Simulation summary

Compound; Space group; System; Theory; Remark; Highest zone-center phonon frequency [cm-1]
CaC2N2Se2; C2/c; +3.6% uniaxial strain along [010]; HSE06 hybrid DFT; without LO-TO splitting; 2123
Al5P2As3; I-4m2; at 3 GPa; GGA-PBEsol; without LO-TO splitting; 456
SrW₂O₆; C2/m, monoclinic; under biaxial strain of -0.5% in the (001) plane; GGA-PBEsol; without LO-TO splitting; 766
copper germanium telluride; Imm2, orthorhombic; under biaxial strain of -2% in the (010) plane; r2SCAN meta-GGA; without LO-TO splitting; 223
NaLiHg₂I₆; Cm, monoclinic; -; GGA-PBEsol; without LO-TO splitting; 216
ordered Hg₀.₅Zn₀.₅Se; I4̄2d, tetragonal; 4.5 GPa; Stillinger-Weber (force field); without LO-TO splitting; 336
Sc₂TiN₃; Immm, orthorhombic; lattice fixed to that of Sc₂ZrN₃; HSE06 hybrid DFT; without LO-TO splitting; 539
NbV₂Pd₃; P4/mmm, tetragonal; -; MACE-MPA-0 (machine-learned potential); without LO-TO splitting; 233
Sn₃HgS₄; Cmmm, orthorhombic; -; DFT-LDA; without LO-TO splitting; 230
CaAuZn₂Pb; I4mm, tetragonal; -; HSE06 hybrid DFT; without LO-TO splitting; 145
C₃IN; P2₁/m, monoclinic; -; DFT-LDA; without LO-TO splitting; 2280
W₄TiN₅; P6̄m2, hexagonal; -; MACE-MPA-0 (machine-learned potential); without LO-TO splitting; 559